DFT results

PBEsol, at the excited state's structure gives LuAlO3 (Pnma) a depth of Ce³⁺'s 5d level below the conduction band of 0.95 eV. PBEsol, at the excited state's structure predicts that Lu4B2O9 (P21/c) has a depth of Ce³⁺'s 5d level below the conduction band of 0.85 eV.